- NiRh₂Pt₅ (Fmmm): r2SCAN states at the Fermi level 1.05 per eV per atom
- Ti5Bi (P-62m): r2SCAN states at the Fermi level 0.98 per eV per atom
- Ti5Sn3O (P63/mcm): r2SCAN states at the Fermi level 0.61 per eV per atom
- LaPd₄Si₂ (P4₂/mnm): r2SCAN states at the Fermi level 0.50 per eV per atom